First-principles data

crystal & symmetry & case & theory & remark & result \\
\hline
OsK$_{2}$O$_{2}$Cl$_{4}$(1 0 1) surface & No. 139 & film 10.8 angstroms in thickness & DFT (PBEsol) & - & surface energy 0.06 J m-2 \\
Cu$_{2}$SrO$_{3}$ & No. 65 & N$_\text{O}$ center (3-fold site), substitution level 1/18 & SCAN+rVV10 & doubtful: it includes the strain energy of another functional's geometry & energy of substitution 3.67 eV \\
PtPdGe & No. 129 & - & PET-OMAD-S (machine-learned potential) & - & atomic volume 15.5 A^3/atom \\
stannite-type SnCdCu$_{2}$S$_{4}$ & - & Tl$_\text{Cd}$ center, substitution level 1/4 & SG4 & - & computed energy gap between occupied and unoccupied states 0.000 eV \\
ScZnGa5 & P4/mmm & neutral Ga-on-Zn antisite, 28-atom cell, from the pure elements & SevenNet-l3i5 (machine-learned potential) & - & formation energy 0.20 eV \\
InBr3 & C2/m & sheet, 3 layers & GW (G₀W₀@PBEsol) & - & computed bandgap 4.76 eV \\
La3Au2Si4 & C2/m & (110) surface, 7.9 Å film & WC & - & density of states N(E) averaged over approximately E$_{F}$ ± 0.2 eV 0.425 states/eV per atom \\
YLaPS & No. 160 & V$_\text{S}^{0}$ center, supercell size: 52 atoms, reference: pure elements & SevenNet-0 (machine-learned potential) & - & formation energy 4.67 eV \\
Rb$_{3}$AsS$_{4}$ & No. 217 & - & hybrid DFT (HSE06) & - & computed bandgap 3.42 eV \\
AlInS$_{3}$ & No. 36 & free-standing 2D crystal, 2L & PET-OMat-S+D3(BJ) (machine-learned potential) & - & energy of cleavage 0.31 J m-2 \\
PtLa$_{4}$ & No. 87 & V$_\text{Pt}^{0}$ center, supercell of 25 atoms, under platinum-rich conditions & DFT (r2SCAN) & - & formation energy 2.63 eV \\
monoclinic NbInO$_{4}$ & - & Mo$_\text{Nb}$ center, substitution level 1/4 & DFT (r2SCAN) & - & cell parameter a 4.862 angstrom; b 5.797 angstrom; unit-cell parameter c 5.125 angstrom; mean distance between the dopant and its 6 nearest neighbours 1.985 angstrom; change in average atomic volume -0.482 % \\